First-principles data

TaSiP in #129 by DFT-PBEsol -> bulk elastic modulus 190 GPa